{"compound": "NbVO5", "space_group": "Cm", "method": "GGA-PBEsol", "calculated E_gap [eV]": 1.60}
{"compound": "B6P3AsSb2", "space_group": "Pm", "method": "GGA-PBEsol", "calculated E_gap [eV]": 0.40}